First-principles data

## β-gallium oxide [C2/m, #12], v(O)-Ti(Ga) complex
DFT-HSE06 results
metastable trap level E_t − E_v (3+/2+): 2.87 eV
metastable trap depth E_c − E_t (3+/2+): 1.31 eV
metastable trap level E_t − E_v (2+/+): 2.28 eV
metastable trap depth E_c − E_t (2+/+): 1.90 eV

## baddeleyite-type hafnium oxide, S(O)-C(O) complex
DFT-HSE06 results
remark: the host may rearrange around C_O–S_O(+8); C_O–S_O(+8) may not be converged; a level of C_O–S_O may be missing
metastable trap level E_t − E_v (8+/7+): 1.25 eV
metastable trap depth E_c − E_t (8+/7+): 4.44 eV

## bixbyite indium oxide [Ia3̄, #206], Mo(In)-C(O) complex
DFT-HSE06 results
remark: C_O–Mo_In(+6) has rearranged away from the named sites; C_O–Mo_In(+6) may not be converged; the host may rearrange around C_O–Mo_In(+6); a level of C_O–Mo_In may be missing
metastable trap level E_t − E_v (7+/6+): 0.35 eV
metastable trap depth E_c − E_t (7+/6+): 2.25 eV
metastable trap level E_t − E_v (6+/5+): 1.56 eV
metastable trap depth E_c − E_t (6+/5+): 1.04 eV

## IGZO [P2/m, #10], v(Zn)-Hf(In) complex, an ordered alloy
DFT-HSE06 results
metastable acceptor ionization energy (0/-): 0.86 eV
metastable trap depth E_c − E_t (0/-): 2.12 eV

## hexagonal lanthanum oxide, point defect N(O)
DFT-HSE06 results
remark: the host may rearrange around N_O(+2); N_O(+3) may not be converged
metastable trap level E_t − E_v (3+/2+): 1.60 eV
metastable trap depth E_c − E_t (3+/2+): 3.70 eV

## monoclinic zirconia [P2₁/c, #14], Ta(Zr)-Cl(O) complex
DFT-r2SCAN results
metastable trap level E_t − E_v (4+/3+): -0.20 eV
metastable trap level E_t − E_v (3+/2+): -0.43 eV
metastable acceptor ionization energy (0/-): 4.21 eV
metastable trap level E_t − E_v (-/2-): 4.33 eV

## argutite (germanium dioxide), v(O)-As(Ge) complex
DFT-r2SCAN results
metastable trap level E_t − E_v (3+/2+): 0.62 eV
metastable trap level E_t − E_v (2+/+): 0.48 eV
metastable trap level E_t − E_v (+/0): 2.65 eV
metastable acceptor ionization energy (0/-): 2.65 eV

## cubic scandium oxide [Ia3̄, #206], Mg(Sc)-F(O) complex
PBE0 results
remark: a level of F_O–Mg_Sc(-2) may be missing
metastable trap level E_t − E_v (-/2-): 6.00 eV